Calculated properties

Within EAM (force field), NiCu2Al [F-43m] is found to have a lowest q = 0 optical phonon frequency ν_opt (minus sign if imaginary) of 168.9 cm^-1.